DFT results

Measurements on unstrained ZrO2 (monoclinic baddeleyite, P21/c) find a density of 5850 kg/m³ (298 K).
Task: estimate the DFT (PBEsol) result for anatase-type zirconium oxide [I4_1/amd, tetragonal] (biaxially strained by +1.5% in the (001) plane).
Answer: lattice parameter a 4.061 Å, unit cell dimension c 10.46 Å, ρ_calc 4.744 g/cc, mean NN distance 2.087 Å, shortest bond length from O to its first coordination sphere 2.087 Å and longest O bond length in the first coordination shell 2.132 Å